Simulation summary

r2SCAN+rVV10 predicts that Sc$_{5}$Co$_{2}$(001) [C2/c] (9.5-Å-thick slab) (remark: doubtful: it includes the strain energy of another functional's geometry) has a surface energy γ of 1.62 J/m^2.